{"compound": "SnC₃Si₈", "space_group": "Cm, #8", "method": "PET-OMat-S (machine-learned potential)", "GH [GPa]": 38.20, "aggregate Young's modulus Y (VRH) [GPa]": 96.14, "maximum phonon frequency at Γ (simulation cell) [cm-1]": 994.0, "Poisson's ratio νH in the Hill approximation": 0.258, "longitudinal sound velocity vl (polycrystalline) [km/s]": 6.242, "polycrystalline shear wave velocity [km/s]": 3.563}